Calculated properties

MN12-L run on rhombohedral silver bismuth selenide [R-3m, no. 166] finished: onset of strong absorption (10 per μm) = 1.608 eV, reflectance at 589 nm = 55.80 %, refractive index at 589 nm = 6.290, extinction coefficient at 589 nm = 1.942, refractive index at 193 nm = 1.120, extinction coefficient at 193 nm = 1.520
TASK run on β-gallium(II) selenide [P63/mmc, no. 194], -0.5% axial strain in the [0001] direction finished: onset of strong absorption (10 per μm) = 3.852 eV, reflectance at 589 nm = 19.99 %, refractive index at 589 nm = 2.617, extinction coefficient at 589 nm = 0.000, refractive index at 193 nm = 1.835, extinction coefficient at 193 nm = 1.870; vs measured: unstrained GaSe (phase not stated): refractive index 2.6 (mid-infrared)
hybrid DFT (HSE06) run on C6 Ge1 Si3 [Cm, no. 8], uniaxial strain ∥ [100]: +2.4%, transverse dimensions constant finished: onset of strong absorption (10 per μm) = 4.237 eV, reflectance at 589 nm = 22.09 %, refractive index at 589 nm = 2.773, extinction coefficient at 589 nm = 0.016, refractive index at 193 nm = 3.726, extinction coefficient at 193 nm = 1.189
BEEF-vdW run on Au1 Se3 Th1 Tl1 [Cmcm, no. 63] finished: onset of strong absorption (10 per μm) = 2.208 eV, reflectance at 589 nm = 36.44 %, refractive index at 589 nm = 4.028, extinction coefficient at 589 nm = 0.260, refractive index at 193 nm = 1.746, extinction coefficient at 193 nm = 1.794
B3LYP run on Ni2In-type SrF2 [P63/mmc], at 3 GPa finished: onset of strong absorption (10 per μm) = 9.818 eV, reflectance at 589 nm = 4.331 %, refractive index at 589 nm = 1.526, extinction coefficient at 589 nm = 0.000, refractive index at 193 nm = 1.606, extinction coefficient at 193 nm = 0.000; vs measured: SrF2 (Fm-3m) at ambient pressure: refractive index 1.459 (at 300 nm)
DFT (PBEsol) run on Al1 Co1 Li1 Nb1 [F-43m, no. 216], -0.8% axial strain in the [110] direction finished: onset of strong absorption (10 per μm) = 1.232 eV, reflectance at 589 nm = 67.67 %, refractive index at 589 nm = 5.291, extinction coefficient at 589 nm = 5.087, refractive index at 193 nm = 1.639, extinction coefficient at 193 nm = 2.528
hybrid DFT (HSE06) run on Ag1 Al1 O8 S2 [C2/m, no. 12] finished: onset of strong absorption (10 per μm) = 8.550 eV, reflectance at 589 nm = 5.319 %, refractive index at 589 nm = 1.600, extinction coefficient at 589 nm = 0.000, refractive index at 193 nm = 1.733, extinction coefficient at 193 nm = 0.005
r2SCANh run on Pb2 Se4 Sn1 Zn1 [Pm, no. 6] finished: onset of strong absorption (10 per μm) = 2.507 eV, reflectance at 589 nm = 29.44 %, refractive index at 589 nm = 3.372, extinction coefficient at 589 nm = 0.015, refractive index at 193 nm = 1.369, extinction coefficient at 193 nm = 2.005
hybrid DFT (HSE06) run on K2NiF4-type calcium orthogermanate, +1.5% isotropic strain within the (100) plane finished: onset of strong absorption (10 per μm) = 6.311 eV, reflectance at 589 nm = 8.673 %, refractive index at 589 nm = 1.835, extinction coefficient at 589 nm = 0.000, refractive index at 193 nm = 2.197, extinction coefficient at 193 nm = 0.174
HSE06+D3 run on Al1 Cl1 Se1 [Pmmn, no. 59] finished: onset of strong absorption (10 per μm) = 4.384 eV, reflectance at 589 nm = 15.48 %, refractive index at 589 nm = 2.297, extinction coefficient at 589 nm = 0.000, refractive index at 193 nm = 2.271, extinction coefficient at 193 nm = 0.767
SCAN run on Ca1 Mo2 O8 Sr1 [I-4, no. 82] finished: onset of strong absorption (10 per μm) = 4.347 eV, reflectance at 589 nm = 13.92 %, refractive index at 589 nm = 2.190, extinction coefficient at 589 nm = 0.000, refractive index at 193 nm = 2.101, extinction coefficient at 193 nm = 0.640
DFT (PBEsol) run on H2 La1 O4 Yb1 [Pm, no. 6], -0.8% isotropic strain within the (100) plane finished: onset of strong absorption (10 per μm) = 4.941 eV, reflectance at 589 nm = 12.13 %, refractive index at 589 nm = 2.069, extinction coefficient at 589 nm = 0.000, refractive index at 193 nm = 2.354, extinction coefficient at 193 nm = 0.875
TASK run on lead(II) telluride (PbTe) [P63/mmc, no. 194], +2% axial strain in the [0001] direction finished: onset of strong absorption (10 per μm) = 2.305 eV, reflectance at 589 nm = 43.05 %, refractive index at 589 nm = 4.814, extinction coefficient at 589 nm = 0.080, refractive index at 193 nm = 0.671, extinction coefficient at 193 nm = 2.175; vs measured: unstrained PbTe (Fm-3m): refractive index 5.8
mBJ run on CsKI2O6 [Pm] finished: onset of strong absorption (10 per μm) = 4.573 eV, reflectance at 589 nm = 7.899 %, refractive index at 589 nm = 1.782, extinction coefficient at 589 nm = 0.000, refractive index at 193 nm = 1.731, extinction coefficient at 193 nm = 0.572
AM05 run on silicon (Si) [P42/mnm, no. 136] finished: onset of strong absorption (10 per μm) = 1.985 eV, reflectance at 589 nm = 41.60 %, refractive index at 589 nm = 4.536, extinction coefficient at 589 nm = 0.649, refractive index at 193 nm = 0.858, extinction coefficient at 193 nm = 2.698; vs measured: Si (diamond, Fd-3m): refractive index 3.4 (300 K)
evGW@r2SCAN run on B3 In1 N2 P2 [Pmm2, no. 25], +3% (010) biaxial strain, out-of-plane dimension fixed finished: onset of strong absorption (10 per μm) = 1.230 eV, reflectance at 589 nm = 32.72 %, refractive index at 589 nm = 3.076, extinction coefficient at 589 nm = 1.294, refractive index at 193 nm = 2.337, extinction coefficient at 193 nm = 0.645
DFT (PBEsol) run on In2AlGaS4 [P1], on the lattice of In2AlGaSe4 finished: onset of strong absorption (10 per μm) = 1.738 eV, reflectance at 589 nm = 31.04 %, refractive index at 589 nm = 3.379, extinction coefficient at 589 nm = 0.652, refractive index at 193 nm = 1.702, extinction coefficient at 193 nm = 1.718
DFT (r2SCAN) run on Al2 Mg3 P4 [C2/c, no. 15], at 6 GPa finished: onset of strong absorption (10 per μm) = 3.106 eV, reflectance at 589 nm = 28.63 %, refractive index at 589 nm = 3.302, extinction coefficient at 589 nm = 0.005, refractive index at 193 nm = 1.780, extinction coefficient at 193 nm = 2.937
DFT (LDA) run on As2 O8 Pb1 Ti1 [C2/m, no. 12] finished: onset of strong absorption (10 per μm) = 2.836 eV, reflectance at 589 nm = 17.68 %, refractive index at 589 nm = 2.451, extinction coefficient at 589 nm = 0.000, refractive index at 193 nm = 1.980, extinction coefficient at 193 nm = 1.266
DFT (PBEsol) run on Bi1 Ga1 S3 Se2 Sn2 [Cm, no. 8], same cell size and shape as Sn2BiSbSe2S3 finished: onset of strong absorption (10 per μm) = 1.507 eV, reflectance at 589 nm = 49.81 %, refractive index at 589 nm = 4.530, extinction coefficient at 589 nm = 2.349, refractive index at 193 nm = 1.294, extinction coefficient at 193 nm = 1.891
hybrid DFT (HSE06) run on SnGeO4 [I-4] finished: onset of strong absorption (10 per μm) = 5.230 eV, reflectance at 589 nm = 4.854 %, refractive index at 589 nm = 1.565, extinction coefficient at 589 nm = 0.000, refractive index at 193 nm = 1.832, extinction coefficient at 193 nm = 0.490
LAK run on CaSbO3 [R-3] finished: onset of strong absorption (10 per μm) = 2.812 eV, reflectance at 589 nm = 16.95 %, refractive index at 589 nm = 2.400, extinction coefficient at 589 nm = 0.000, refractive index at 193 nm = 2.024, extinction coefficient at 193 nm = 1.050
DD-r2SCANH run on CsCaSbCl6 [P312], +1% biaxial strain in the (0001) plane finished: onset of strong absorption (10 per μm) = 5.974 eV, reflectance at 589 nm = 6.457 %, refractive index at 589 nm = 1.681, extinction coefficient at 589 nm = 0.000, refractive index at 193 nm = 1.636, extinction coefficient at 193 nm = 1.972
TASK run on N1 O2 Sc1 Zr1 [Imma, no. 74] finished: onset of strong absorption (10 per μm) = 3.138 eV, reflectance at 589 nm = 19.55 %, refractive index at 589 nm = 2.581, extinction coefficient at 589 nm = 0.095, refractive index at 193 nm = 1.945, extinction coefficient at 193 nm = 0.977
DFT (r2SCAN) run on chalcopyrite-type CuPN2, -0.8% axial strain in the [001] direction finished: onset of strong absorption (10 per μm) = 3.511 eV, reflectance at 589 nm = 19.03 %, refractive index at 589 nm = 2.548, extinction coefficient at 589 nm = 0.000, refractive index at 193 nm = 2.178, extinction coefficient at 193 nm = 0.996
mTASK run on Ba3PbO4 [Amm2] finished: onset of strong absorption (10 per μm) = 4.131 eV, reflectance at 589 nm = 11.36 %, refractive index at 589 nm = 2.017, extinction coefficient at 589 nm = 0.000, refractive index at 193 nm = 1.952, extinction coefficient at 193 nm = 0.684
hybrid DFT (HSE06) run on Al1 As3 Ga4 P2 [Imm2, no. 44], -1.2% isotropic strain within the (010) plane finished: onset of strong absorption (10 per μm) = 3.001 eV, reflectance at 589 nm = 29.01 %, refractive index at 589 nm = 3.335, refractive index at 193 nm = 1.918, extinction coefficient at 193 nm = 2.922
DFT (r2SCAN) run on cotunnite hafnium dioxide [Pnma, no. 62], -1% axial strain in the [010] direction finished: onset of strong absorption (10 per μm) = 5.723 eV, reflectance at 589 nm = 15.81 %, refractive index at 589 nm = 2.320, extinction coefficient at 589 nm = 0.000, refractive index at 193 nm = 3.243, extinction coefficient at 193 nm = 0.509; vs measured: unstrained HfO2 (phase not stated): refractive index 1.95 (infrared)
hybrid DFT (HSE06) run on MgCdZnSe3 [P63mc], at 1.5 GPa finished: onset of strong absorption (10 per μm) = 3.793 eV, reflectance at 589 nm = 17.31 %, refractive index at 589 nm = 2.425, extinction coefficient at 589 nm = 0.003, refractive index at 193 nm = 2.377, extinction coefficient at 193 nm = 1.458
AK13 run on Ga1 Mn1 N1 O1 [Pca21, no. 29] (remark: not the ground state) finished: onset of strong absorption (10 per μm) = 4.513 eV, reflectance at 589 nm = 13.31 %, extinction coefficient at 589 nm = 0.131, refractive index at 193 nm = 2.226, extinction coefficient at 193 nm = 0.919
GW (G0W0@PBE) run on HfSn4S4Se6 [P3m1], +1% biaxial strain in the (0001) plane finished: onset of strong absorption (10 per μm) = 2.359 eV, reflectance at 589 nm = 30.35 %, refractive index at 589 nm = 3.439, extinction coefficient at 589 nm = 0.213, refractive index at 193 nm = 2.474, extinction coefficient at 193 nm = 2.360
DFT (r2SCAN) run on Li1 Na1 Ra1 Se4 Sn1 [I-4, no. 82] finished: onset of strong absorption (10 per μm) = 2.944 eV, reflectance at 589 nm = 19.12 %, refractive index at 589 nm = 2.554, extinction coefficient at 589 nm = 0.000, refractive index at 193 nm = 1.995, extinction coefficient at 193 nm = 1.678